Calculated properties

Crystal & Symmetry & Case & Functional & Cell volume per atom [Å³/atom] \\
\hline
In3NAs2 & P3m1 & at 1 GPa & DFT-PBEsol & 23.2 \\
Hg2ZnSeTe2 & P3m1 & at 6 GPa & DFT-PBEsol & 27.5 \\